{"compound": "orthorhombic K3TiCl3F3", "space_group": "Cmm2", "method": "r2SCAN+U", "volume per atom [Å3/atom]": 22.5}
{"compound": "rhombohedral Tl2MnPdCl6", "space_group": "R32", "method": "r2SCAN+U", "magnetization M [Bohr magnetons per atom]": 0.00}
{"compound": "trigonal NaCuZnS2", "space_group": "P3m1", "method": "PBE", "volume per atom [Å3/atom]": 18.8}
{"compound": "trigonal SrMgZnN2", "space_group": "P3m1", "method": "a fit to the RPA's screening (on r2SCAN's bands)", "reciprocal screening length [Å⁻¹]": 1.36}
{"compound": "orthorhombic VW2MoB6", "space_group": "Amm2", "method": "r2SCAN", "magnetization M [Bohr magnetons per atom]": 0.00}
{"compound": "monoclinic Li8LaC", "space_group": "C2/m", "system": "ISPIN = 1", "method": "r2SCAN", "crystal density [g/cm³]": 1.61, "cohesive energy [eV/atom]": 2.44, "density of states at the Fermi level [per eV per atom]": 0.478}
{"compound": "tetragonal CrTiO4", "space_group": "I41/a", "method": "r2SCAN+U", "volume per atom [Å3/atom]": 10.0}
{"compound": "cubic antiperovskite Mg3PN", "method": "r2SCAN+rVV10", "calculated energy gap [eV]": 2.17}
{"compound": "orthorhombic LiMgFeH7", "space_group": "C2221", "method": "r2SCAN", "volume per atom [Å3/atom]": 6.8}
{"compound": "monoclinic NaBO2", "space_group": "P21/c", "method": "r2SCAN+rVV10", "crystal density [g/cm³]": 2.71, "cohesive energy [eV/atom]": 5.71, "observed": "NaBO2 (R-3c): density 2.46 g/cm³ (298 K)"}
{"compound": "Th2AsON", "space_group": "Cmmm", "method": "r2SCAN", "volume per atom [Å3/atom]": 19.7}
{"compound": "orthorhombic LiCuS", "space_group": "Cmme", "method": "r2SCAN+rVV10", "enthalpy of formation [eV/atom]": -0.81}